Computed values

Compound	Symmetry	Case	Theory	Remark	Result
adsorbed SiF2I2 on Si/Ti-terminated Ti5Si3(0001)	-	-	r2SCAN+rVV10//rev-vdW-DF2	the same calculation in rev-vdW-DF2 missed its lab check; run without spin, with rev-vdW-DF2's change with spin added; the program warned about an electronic state; an adsorbate has partly split	adsorption energy (negative values indicate binding) -2.72 eV; ΔEf [HF(g)/SiH4(g)/HI(g)/H2(g) reference] -6.71 eV
amorphous multicomponent oxide with In, Ga and Zn cations in a mole ratio of 1:4:1	-	Ga atom (bonded to 5 O and 1 H; to 5 O without the defect; 1.65 Å from the defect) at interstitial H (charge -1; as H on metal; nearest metals Ga at 1.6 Å, Ga at 1.6 Å, Ga at 2.5 Å, Ga at 3.1 Å and Ga at 3.3 Å)	r2SCAN meta-GGA	not checked against measurements; a learned potential made the glass; usually not the lowest form at this charge; includes a lasting rearrangement of the glass; without the cell's charged background, about 0.2 eV higher per unit of positive charge; with the core hole its sign may differ	ΔEB(Ga 1s, initial state) with respect to the pristine-film Ga average 0.03 eV; defect-induced initial-state shift in the Ga 1s binding energy of the same atom 0.07 eV
bare Al(111) slab	-	C atom (in CO; bonded to O, and to 3 Al of the surface) of the adsorbed product of the step Co(C5H5)(CO)* → Co(C5H5)* + CO* (earlier: CoCp(CO)2 dissociates at its bond to CO), adsorbate coverage of 0.91 per nm²	r2SCAN on r2SCAN+rVV10 geometries	the product may have lower forms	Bader charge on C in the ground state -0.38 e; final-state Bader charge of C, including the core-hole charge -0.88 e; increase in the adsorbate's Bader electron population with the core hole (an overestimate of the charge transfer) 1.00
α-quartz GeO2	P3121	Pt on Ge's site	r2SCAN with HSE06 band edges	spin-orbit coupling matters here, and is left out; less sure for a partly filled d or f shell; an unsure finite-size correction; the carriers may be the host's own; a charge may not be stable; the host's gap may be too narrow	(3+/2+) thermodynamic transition level above the valence band edge 0.74 eV; (3+/2+) thermodynamic transition level below the conduction band edge 4.74 eV
an N vacancy near the interface of pseudomorphic Al0.5Ga0.5N on GaN(0001)	-	6.1 Å into the GaN from interface 2, the N face, (000-1), of GaN against Al0.5Ga0.5N, at a site bonded to 4 Ga	TASK	one site in one model; a metastable level in HSE06; the same calculation in HSE06 missed its lab check	thermodynamic charge-state transition energy (+3/+2) from the valence band top of GaN 0.06 eV
bare Ta(110) slab	-	surface Ta atom (bonded to 10 Ta, and to Cl and Ti of the adsorbate; 0.1 Å above the adsorbate-free surface's top heavy atom; one of 2 alike) beside the adsorbed product of the step TiCl3* → TiCl2* + Cl* (earlier: TiCl4 dissociates at its bond to Cl), adsorbate coverage of 0.81 per nm²	r2SCAN on r2SCAN+rVV10 geometries	may be in another magnetic state; the product may have lower forms	Bader charge on Ta in the ground state 0.16 e; final-state Bader charge of Ta, including the core-hole charge -0.60 e
amorphous In-Ga-Zn oxide (In:Ga:Zn = 2:1:2)	-	O atom (neighbours Ga at 1.88 Å (which has 4 O), In at 2.06 Å (5 O), In at 2.30 Å (6 O); 2.24 Å from the defect) at an O vacancy (charge +2; the missing O was bonded to 2 In and 1 Ga; nearest metals Ga at 2.0 Å, In at 2.2 Å, In at 2.5 Å, Ga at 3.3 Å and Zn at 3.6 Å), 1 eV broadening, energy scale calibrated to ZnO's measured peak	r2SCAN with a full core hole	such values missed their lab check; a learned potential made the glass; includes a lasting rearrangement of the glass	O K-edge NEXAFS peak position (5th of 5) 547.0 eV
monoclinic-phase HfO2(001) capacitor with TaN(001) electrodes	-	added Al atom (bonded to 3 O at 1.79 to 1.87 Å; 3.2 Å into the monoclinic HfO2(001) from the electrode's outer plane) at Al on Hf's site (3.2 Å into the monoclinic HfO2(001) from the electrode's outer plane) in a stack	LAK ΔSCF on r2SCAN geometries	atoms' shifts narrowly missed their lab check; one small model of the interface; the stack has a lower, rebuilt form; includes a wider rearrangement of the stack; atoms move off their sites; the oxide's binding energies are probably too high	Al 2p BE (vs. EF, calibrated to one measured line) 74.66 eV
aqueous cleavage of the Si-H bond of SiH(CH3)2-H (a cluster model of hydrogen-rich SiC or SiCO) by water	-	in neat water with 3 additional explicit waters, direct route without adduct formation	ωB97M-V/SMD//B3LYP-D4	this method missed its lab check	effective activation Gibbs energy at 25 °C (maximum rise above the lowest preceding minimum, reactants included) 149.4 kJ mol⁻¹; log10 of the reaction rate per bond in 1/s from the Eyring equation for pure water at 25 °C -13.4
baddeleyite-type hafnium oxide	-	Ti dopant on a Hf site next to the N interstitial (Ti_Hf–N_i), μ_tot(q = -1) = 0 μB, μ_tot(q = -2) = 1 μB, q = -1 in a metastable atomic configuration	DD-r2SCAN	one charge is never the lowest (negative U); such values missed their lab check	vertical emission energy for radiative electron capture at charge state -1 1.24 eV; vertical electron photoionization energy of the defect in charge state -2 3.20 eV
fluorine-terminated m-HfO2(-111) with a F surface density of 18.3 nm⁻²	-	top Hf atom (originally bonded to 6 F; already out on the surface, 6.3 Å from its lattice site) carrying 2 NMe2 (the surface has 2 F fewer), restructured surface, 1.31 nm² supercell	r2SCAN+rVV10	includes a rearrangement of the surface; the surface has many rebuilt forms, and lower ones may exist; the surface is metastable, as it has a lower form	Hf Bader charge 2.58 e; total net charge on the ligands (Bader) -0.94 e; Δz(Hf), outward positive -0.51 Å; shortest bond length between the Hf atom and the surface 2.14 Å; number of remaining Hf–surface bonds 4
the aqueous cleavage of the Ga-O bond of Ga(OH)2(H2O)-OZn(OH)(H2O)2 (a cluster model of an oxide of In, Ga, Zn or Sn, such as IGZO or ITO) by H2O2 (keeping its O-O bond)	-	3 further explicit waters, etchant at 1 mol/L, a path on which the metal first binds the new group	LC-ωPBE-D3(BJ)/SMD//B3LYP-D4	this method missed its lab check; includes the metal's uptake of water; the metal may hold too few waters; forms with a further bridge, which can be much lower, were left out	G(reactant complex) − G(separated reactants) at 25 °C -6.3 kJ mol⁻¹; relative Gibbs energy of TS1 (Ga-O bond forming and H transfer, 25 °C, separated reactants taken as zero) 18.0 kJ mol⁻¹; Gibbs energy with respect to the infinitely separated reactants of the intermediate with the bond intact and a new group other than water coordinated to the metal at 25 °C 11.6 kJ mol⁻¹; ΔG_TS2 relative to the free reactants (Ga-O breaking, T = 25 °C) 40.2 kJ mol⁻¹
Si dangling bond back-bonded to three O atoms near the SiO2/Si(110) interface	-	4.3 Å into the amorphous SiO2 from interface 2, total charge 0, reaction: Si-H + H2O → Si-OH + H2	RPBE + transition-state theory with a kT/h prefactor	one path at one site in one model; may include a change elsewhere in the stack; the reactants have a lower arrangement; not checked against measurements	lg(kf/s⁻¹), ZPE-corrected, at 125 °C 5.1; lg(kf/s⁻¹), ZPE-corrected, at 400 °C 8.5
initially bare diamond(100), with symmetric dimers (2×1), after adsorbing 4.0 HF per nm²	-	removal of one surface atom as CF2(g), 1.01 nm² cell	r2SCAN+rVV10	not checked against measurements; an upper bound; r2SCAN+rVV10's magnetism here may be an artefact	removal energy at the easiest site found, with any ligands taken from the surface 8.40 eV
A-lanthanum oxide	-	vanadium dopant on a La site, total spin moment of 0 μB in the +2 charge state and 1 μB in the +1 charge state	HISS	-	mass-weighted lattice relaxation ΔQ between the +2 and +1 charge states 2.92 amu^½ Å; ΔR_max between charge states +2 and +1 0.18 Å
antipolar Pbca-HfO2 with 6.25% of the host cations replaced by erbium and 1.56% of the oxygen sites left vacant to compensate	-	coherent with the (111) plane of the polar phase at -2% biaxial strain, in its own most stable orientation, one SQS supercell (Hf30Er2O63)	r2SCAN meta-GGA	not checked against measurements	shortest cell edge in the pseudocubic setting 5.007 Å; intermediate pseudocubic lattice constant 5.050 Å; max(apc, bpc, cpc) 5.197 Å
otherwise H-terminated Ge(001)-(2×1)	-	reaction SiCl4(g) → SiCl3* + Cl* (dissociative adsorption; SiCl3 goes to the Ge atom and Cl to the Sn atom) at neighbouring atoms of two dimers in one row (bare Ge and bare Sn), 2.56 nm² simulation cell	r2SCAN+rVV10	-	difference in zero-point energy between the transition state and the adsorbed state -0.01 eV; ZPE contribution to the saddle-point energy relative to the separated reactants 0.00 eV; change in zero-point energy on adsorption, before reaction 0.01 eV; ZPE contribution to the overall reaction energy, from the separated reactants to the product 0.02 eV
amorphous Ga-Zn oxide (Ga:Zn = 5:1)	-	Ga atom (bonded to 4 O; 2.66 Å from the defect) (the lower in coupling of 2 such) at an O vacancy with two H 2.7 and 4.2 Å away (charge +2; as one H on metal and a hydroxyl; the missing O was bonded to 3 Ga; the metals nearest to the vacant site are Ga at 2.0 Å, Ga at 2.1 Å, Ga at 2.4 Å, Ga at 2.8 Å and Ga at 3.4 Å)	LAK on r2SCAN geometries	such values missed their lab check; a learned potential made the glass	gallium-71 quadrupolar coupling C_Q 19.3 MHz
reaction Rh(hfac)(CO)2(g) + 1/4 CH3OH(g) → Rh(s) + Hhfac(g) + 9/4 CO(g)	-	Hhfac: hexafluoroacetylacetone (enol), hfac: hexafluoroacetylacetonate	r2SCAN+rVV10//rev-vdW-DF2	this method missed its lab check, putting depositions too far uphill	ΔE_rxn (electronic) 1.74 eV; reaction free energy ΔG(T = 200 °C, pi = 1 bar for each gas) 0.16 eV; reaction free energy ΔG(T = 300 °C, pi = 1 bar for each gas) -0.13 eV; reaction free energy ΔG(T = 400 °C, pi = 1 bar for each gas) -0.43 eV
low quartz (silica)	-	Hf dopant on a Si site next to a Zr dopant on a Si site (HfSi–ZrSi), charge -1, spin 1/2, about C1 symmetry, nucleus: Zr with 4 O at 1.97 to 2.00 Å, part of the defect and with the most spin	HSE06 hybrid DFT	a lower, rearranged state exists	integrated spin magnetization in the atom's Voronoi volume 0.450 electrons; spin-up minus spin-down s occupation in the atom's PAW sphere 0.057 electrons; p-orbital spin population in the atom's PAW sphere 0.004 electrons; integrated d spin density inside the atomic PAW sphere 0.232 electrons; Nf↑ − Nf↓ in the atom's PAW sphere 0.002 electrons
Fe_2/β-Si3N4(10-10) with surface NH2 and NH densities of 4.5 and 4.5 nm⁻², respectively	-	most stable structure located, not reacted with the substrate	rev-vdW-DF2	the same calculation in r2SCAN+rVV10 missed its lab check; the flat form isn't level	formation energy per atom relative to the bulk metal 2.96 eV; energy released per atom on forming the adsorbed cluster from free gas-phase atoms (positive if exothermic) 2.07 eV
gaseous BCl2(NMe3)	-	name: dichloro(trimethylamine)boron	binary-encounter-Bethe (BEB) theory on G0W0 levels//ωB97X-D3(BJ)	not checked against measurements	Maxwellian electron-impact ionization rate coefficient at Te = 2 eV 1e-15 m³/s; Maxwellian electron-impact ionization rate coefficient at Te = 3 eV 5.9e-15 m³/s; Maxwellian electron-impact ionization rate coefficient at Te = 5 eV 3.2e-14 m³/s; Maxwellian electron-impact ionization rate coefficient at Te = 10 eV 1.5e-13 m³/s
bulk PbF2	Fm-3m	etch reaction PbF2(s) + 2 C2H6(g) → Pb(C2H5)2(g) + 2 HF(g)	rev-vdW-DF2//r2SCAN+rVV10	only r2SCAN+rVV10 has a lab check's verdict	energy of the overall reaction per atom removed 5.43 eV
glassy CaMgSi2O6	-	reaction Ca-O + H2 → Ca-H + H-O of one molecule with one Ca-O bond, single 2.31 Å bond chosen for low ETS, 6 O around the attacked Ca, 1 Si and 2 Ca around the leaving O, whose other bonds make 108° and 132° with this one	rev-vdW-DF2 on r2SCAN+rVV10 geometries	barely checked against measurements; a learned potential made the glass; other bonds change too; probably about 0.2 eV too low, to judge by coupled cluster on molecules; the search is unsure in glasses with a metal; the attacked bond doesn't fully break	ETS (vs. free gas + empty glass) 0.99 eV; barrier height from the molecule's lowest-energy configuration adjacent to the bond 0.94 eV
silicon (Si)	-	Pt substitutional next to the O interstitial (Pt_Si–O_i), total spin moment of 1 μB in the +1 charge state and 0 μB in the 0 charge state	r2SCAN meta-GGA	one charge would lose its carrier to a band; from an extrapolated curve; such barriers missed their lab check, and real ones can be far lower	ΔEb for electron capture, q = +1 (classical, from potential energy curves along the configuration coordinate) 1.17 eV
Sn-O bond breaking by H3PO4(aq) in SnO2 modeled as a SnF3-OSn(OH)3 cluster	-	extra explicit waters: 3, etchant: 1 M, path: new group binds to the metal first	r2SCAN-D4/SMD//B3LYP-D4	this method missed its lab check; the change with temperature is unreliable; rough, as its top isn't a saddle; the metal has fewer neighbors than in many solids, so may react far more easily than its film; the metal may hold too few waters; ωB97M-V's barriers on metals are below measured ones; forms with a further bridge, which can be much lower, were left out	base-10 logarithm of the per-bond Eyring rate in s⁻¹ at 80 °C and an etchant concentration of 1 mol L⁻¹ 2.5; base-10 logarithm of the per-bond Eyring rate in s⁻¹ at 160 °C and an etchant concentration of 1 mol L⁻¹ 4.3
O vacancy with 2 N in place of 2 O beside it near the interface of amorphous HfO2 on monolayer MoS2	-	within non-crystalline HfO2, 1.1 Å from interface no. 1	HSE06+D3(BJ)	one site in one model; this method missed its lab check	isotropic part of the 14N hyperfine tensor at the atom with the largest spin, charge state +1 17.7 MHz
reaction Ir(MeCp)(cod)* → Ir(cyclo[CCH2CH2CHCHCH2CH2CH])(MeCp)* + H* on Ir(111) precovered with 5.0 O per nm²	-	1.61 nm² cell, cod: 1,5-cyclooctadiene	harmonic transition-state theory on optB88-vdW//rev-vdW-DF2	the same calculation in rev-vdW-DF2 missed its lab check on clean surfaces' barriers; any barrier to entering the layer is left out	log10 of the unblocked reaction probability per gas-surface encounter at 300 °C (no blocking by the layer) 0.0
GaF3 in the amorphous phase	-	ligand transfer F* + Hacac → acac* + HF, which hands acac to a top Ga atom (originally bonded to 5 F), in-plane supercell area: 1.39 nm2	rev-vdW-DF2//r2SCAN+rVV10	r2SCAN+rVV10 missed its lab check on barriers; a lower path may exist; one site of one small amorphous model	activation energy from the adsorbed state 0.87 eV; energy of the transition state relative to the isolated reactants -0.51 eV; reverse barrier height referenced to an intermediate 0.45 eV
reaction Ni(EtCp)2* → Ni(EtCp)* + (EtCp)* on Ni(111)	-	-	harmonic transition-state theory on r2SCAN+rVV10//rev-vdW-DF2	the same calculation in rev-vdW-DF2 missed its lab check on barriers; only an estimate, as no saddle converged	log10 kf(200 °C) in s⁻¹ 7.8; log10 kf(300 °C) in s⁻¹ 8.5; log10 kf(400 °C) in s⁻¹ 9.0; 300 °C reverse rate constant per site at unit coverages, log10(k/s⁻¹) -6.3; log10 of the reactive sticking probability at 300 °C 0.0
amorphous indium-zinc oxide (1:1 In:Zn)	-	O atom (bonded to 2 In and 2 Zn at 1.94 to 2.21 Å), undefected host, quenched structure no. 6	HSE06 on r2SCAN geometries	such values missed their lab check; a learned potential made the glass	¹⁷O C_Q -1.60 MHz
ligand exchange [Sn(OH)6]²⁻ + C6H8O7 → [Sn(C6H5O7)(OH)3]²⁻ + 3 H2O in water	-	ligand, in any protonation state: citrate	PBE0-D3(BJ)/SMD//B3LYP-D4 with no outer waters	not checked against measurements, and ωB97M-V/SMD's mean absolute error on binding constants is 9.3 log units	log_10 K (25 °C) 27.3